DFT results

Crystal & Space group & Case & Functional & Remark & Result \\
\hline
VTeS & P2/m & no spin & r2SCAN+D3(BJ) & - & electronic DOS in a window of about ±0.4 eV centered on the Fermi energy 0.625 states/eV per atom; energy relative to the solution obtained from ferromagnetic initial spins 112.2 meV per V atom \\
La4Zr3ScBi2Sb2 & C2 & - & r2SCAN+D3(BJ)-ATM & - & electronic DOS in a window of about ±0.4 eV centered on the Fermi energy 1.222 states/eV per atom \\
NiPd8In5 & Amm2 & on the lattice of NiAg8In5 & DFT (PBEsol) & - & electronic DOS in a window of about ±0.4 eV centered on the Fermi energy 0.597 states/eV per atom \\
CmPd3 & Pm-3m & - & rMS-RPBEl & - & electronic DOS in a window of about ±0.4 eV centered on the Fermi energy 0.681 states/eV per atom; maximum site-projected spin moment 6.943 Bohr magnetons \\
CoPt4 & I4/mmm & spins ferromagnetic & DFT (PBEsol) & - & electronic DOS in a window of about ±0.4 eV centered on the Fermi energy 1.315 states/eV per atom; spin polarization ratio near the Fermi energy -14.97 %; maximum site-projected spin moment 1.921 Bohr magnetons \\
Hf5Sb4 & P6_3/mcm & - & r2SCAN+SOC & - & electronic DOS in a window of about ±0.4 eV centered on the Fermi energy 0.520 states/eV per atom \\
Sr3FeBi2O9 & P-3m1 & - & DFT (PBEsol) & - & electronic DOS in a window of about ±0.4 eV centered on the Fermi energy 0.279 states/eV per atom; spin polarization ratio near the Fermi energy -57.61 %; maximum site-projected spin moment 2.672 Bohr magnetons \\
ordered Ba0.5Sr0.5Si2 & P6/mmm & - & DFT-LDA & - & electronic DOS in a window of about ±0.4 eV centered on the Fermi energy 0.510 states/eV per atom \\
ordered Hf0.5Zr0.5N & C2/m & +0.5% biaxial strain in the (001) plane & r2SCAN meta-GGA & - & electronic DOS in a window of about ±0.4 eV centered on the Fermi energy 0.305 states/eV per atom; strain-induced change in total energy 0.824 meV per atom; average in-plane stress (σxx + σyy)/2 (tensile > 0) 2.507 GPa \\
BaCa3Ni6Cu2 & R3m & - & r2SCAN meta-GGA & - & electronic DOS in a window of about ±0.4 eV centered on the Fermi energy 0.626 states/eV per atom \\
Nb4TiSe8Te2 & P3m1 & - & rev-vdW-DF2 & - & electronic DOS in a window of about ±0.4 eV centered on the Fermi energy 0.552 states/eV per atom \\
MnCu3Fe6Al6 & C2 & - & r2SCAN meta-GGA & doubtful: the cells may be in different spin or electronic states, so their differences needn't come from the stated change & electronic DOS in a window of about ±0.4 eV centered on the Fermi energy 0.663 states/eV per atom; spin polarization ratio near the Fermi energy -21.21 %; maximum site-projected spin moment 3.243 Bohr magnetons \\